CdAs (space group Pbca)
functional: r2SCAN+SOC
spin-splitting energy ΔE (VB): 0.00 meV
α (VB spin splitting): 0.00 eV Å
conduction-band spin splitting Δ$_c$: 0.00 meV
CB spin-splitting coefficient α: 0.00 eV Å